Simulation summary

DFT-r2SCAN gives tetragonal ZrSc2In2 (I4/mmm) a calculated density of 5.814 g/cc, an avg. NN distance r_NN of 3.194 angstrom, a lattice parameter along the a axis of 3.199 angstrom, a lattice parameter c of 22.93 angstrom and a ⟨d_NN⟩ (In site, 12-fold coordination) of 3.221 angstrom. DFT-r2SCAN predicts that AlPtNiZn (I-4m2) has a calculated density of 11.03 g/cc, an avg. NN distance r_NN of 2.600 angstrom, a lattice parameter along the a axis of 3.879 angstrom, a lattice parameter c of 6.926 angstrom and a ⟨d_NN⟩ (Al site, 12-fold coordination) of 2.648 angstrom.